r2SCAN predicts that orthorhombic magnesium fluoride (space group #74) (C2/m symmetry prior to optimization) (remark: doubtful: it includes the strain energy of another functional's geometry) has a ΔE relative to Pa-3 of 104.0 meV per atom.